Calculated properties

## Ag10Au2AlSn3 in P4mm, middle pair
GGA-PBEsol results
pair interaction energy E_int (negative values indicate attraction): 0.128 eV

## SrGa4O7 in C2/c, No. 15, substitutional Hg impurity at the Ga site (site 1 of 2), 1/8 substitution
HSE results
theoretical largest spacing between adjacent energy levels near the Fermi level: 2.533 eV
theoretical energy separation between the highest filled and lowest empty states: 1.329 eV
net spin magnetization integrated over the cell: 1 Bohr magnetons
largest local magnetic moment (spin contribution): 0.240 Bohr magnetons

## K3Ta2PbO9 in P-3m1, No. 164, neutral interstitial Ta, vs. pure elements, 30 atoms/cell
HSE results
remark: doubtful: it includes the strain energy of another functional's geometry
E_form: -6.23 eV

## Y4Ag4SeS3Te4 in Cm, No. 8
r²SCAN results
orientationally averaged effective hole mass (harmonic average): 0.571 m0
energy of mixing ΔE_mix (reference states: YAgSeTe and YAgSTe, both in space group R-3m): 3.491 meV per atom

## hexagonal close-packed Ni, (11-20) surface plane, thickness t = 7.3 Å
DFT-LDA results
DOS within ~0.2 eV of E_F: 1.847 states/eV per atom
spin polarization around the Fermi energy: -81.05 %
largest local magnetic moment (spin contribution): 0.726 Bohr magnetons

## Cu5Au3In in Imm2
GGA-PBEsol results
formation energy per atom: -0.04 eV/atom

## Fe4NiGa2 in R-3m, No. 166, neutral C at an interstitial site, simulation box of 28 atoms
GGA-PBEsol results
remark: doubtful
net spin magnetization integrated over the cell: 32.35 Bohr magnetons

## Zr5Te6 in P-3m1, No. 164, substitutional Fe impurity at the Zr site (site 1 of 4), 1/15 substitution
PBEsol+DMFT results
maximum PM-phase persistent d-shell moment: 2.416 Bohr magnetons
largest instantaneous d-shell moment m_inst: 2.620 Bohr magnetons

## La3IrNi2Sn3 in P31m
r²SCAN results
DOS within ~0.4 eV of E_F: 0.471 states/eV per atom

## TaMnNi5Rh in Pmmm
r²SCAN results
DOS within ~0.4 eV of E_F: 0.598 states/eV per atom
spin polarization around the Fermi energy: -23.62 %
largest local magnetic moment (spin contribution): 3.817 Bohr magnetons
energy of mixing ΔE_mix (reference states: TaMnRh6 and TaMnNi6, both in space group P4/mmm): -2.242 meV per atom

## Ga8PGeAs5Sb in P1, No. 1, intermediate defect pair
HSE results
remark: doubtful: it includes the strain energy of another functional's geometry
pair interaction energy E_int (negative values indicate attraction): -0.049 eV

## Ni5Zn4In in P4/mmm, No. 123
BEEF-vdW results
DOS within ~0.4 eV of E_F: 0.474 states/eV per atom

## MgNiAu6 in P4/mmm, No. 123, substitutional Al impurity at the Mg site, 1/4 substitution
rev-vdW-DF2 results
DOS within ~0.4 eV of E_F: 0.483 states/eV per atom

## CuSn2GaO4 in C2/m
HISS results
theoretical band-gap energy: 2.17 eV

## ZnHgSe2 in Cm, No. 8
SevenNet-0+D3(BJ) (machine-learned potential) results
volume per atom: 26.0 Å³/atom

## Na4UO5 in I4/m, No. 87, (001) surface plane, thickness t = 9.2 Å
PBEsol+U results
electron affinity: 1.32 eV

## Fe3Co2Pd4Ni3 in Pmm2, neutral Pd-on-Co antisite (next to 2 Co, 4 Fe and 6 Pd), 48-atom cell, from the pure elements
MACE-MPA-0 (machine-learned potential) results
E_form: -0.19 eV

## Sr4Sn4O11 in Pm, No. 6
DFT-LDA results
remark: doubtful: it includes the strain energy of another functional's geometry
formation energy per atom: -2.53 eV/atom

## Ni2SiO4 spinel, substitutional Mg impurity at the Ni site, 1/8 substitution
r²SCAN results
lattice parameter a: 8.043 Å
average of the 6 shortest interatomic distances from the doping site: 2.059 Å
ΔV_atom/V_atom: 0.051 %

## SrMgCuF8 in Cm, No. 8
r²SCAN results
magnetization M: 0.09 μ_B/atom

## RhInBi in F-43m, (110) surface, 11.4 Å film
GGA-PBEsol results
remark: doubtful
DOS within ~0.2 eV of E_F: 0.505 states/eV per atom

## Cu2ZnSiS2Te2 in C2, Se substituting for S, 1 in 8
MACE-MPA-0 (machine-learned potential) results
substitutional energy: 0.16 eV

## Sr2Pd3ZnSi4 in C222, No. 21, substitutional Pb impurity at the Si site (site 3 of 3), 1/12 substitution
r2SCAN+SOC results
remark: doubtful: it includes the strain energy of another functional's geometry
substitutional energy: 0.13 eV

## gamma′-Co4N, substitutional C impurity at the N site, 1/8 substitution
GGA-PBEsol results
DOS within ~0.4 eV of E_F: 1.224 states/eV per atom
spin polarization around the Fermi energy: -68.56 %
net spin magnetization integrated over the cell: 48.99 Bohr magnetons
largest local magnetic moment (spin contribution): 1.939 Bohr magnetons

## BaPd4B in Pnma, No. 62, (001) surface plane, thickness t = 11.9 Å
GGA-PBEsol results
DOS within ~0.2 eV of E_F: 0.269 states/eV per atom

## In2Ga2AsSb3 in Amm2, No. 38
DFT-LDA results
G_H: 27.81 GPa
E_VRH: 71.03 GPa
Poisson's ratio (Voigt–Reuss–Hill average): 0.277
Vickers hardness predicted by an empirical model: 4.199 GPa

## AuAg2In in I4/mmm, No. 139
PET-OMat-S (machine-learned potential) results
volume per atom: 18.9 Å³/atom

## Pt2Au2Cu3 in P-1, No. 2, (001) surface plane, thickness t = 12.3 Å
HSE results
remark: doubtful: it includes the strain energy of another functional's geometry
γ_surf: 1.48 J m-2

## FePt2 in I4/mmm, No. 139, (001) surface plane, thickness t = 5.7 Å
GGA-PBEsol results
DOS within ~0.2 eV of E_F: 0.827 states/eV per atom
spin polarization around the Fermi energy: -23.55 %
largest local magnetic moment (spin contribution): 3.042 Bohr magnetons
E_MAE (easy axis > 0): 3.296 meV per atom
magnetocrystalline anisotropy energy per unit film area (positive for an easy axis): 21.40 mJ/m²
orbital moment of the most magnetic element: 0.020 Bohr magnetons

## Ba2ZnAl2 in Immm, No. 71, (010) surface plane, thickness t = 13.7 Å
r²SCAN results
DOS within ~0.2 eV of E_F: 0.749 states/eV per atom

## In2TiF6 in C2/m, No. 12, substitutional O impurity at the F site (site 1 of 2), 1/18 substitution
vdW-DF-C09 results
remark: doubtful: it includes the strain energy of another functional's geometry
substitutional energy: 1.69 eV

## Ba3TaSn2O9 in P2/m, No. 10, neutral O vacancy (site 1 of 4), vs. pure elements, 30 atoms/cell
HSE results
remark: doubtful: it includes the strain energy of another functional's geometry
E_form: 1.83 eV